Calculated properties

We ran r2SCAN on NaCl-type ScS and found that its shear modulus is 58.9 GPa and its Young's modulus of elasticity is 149 GPa.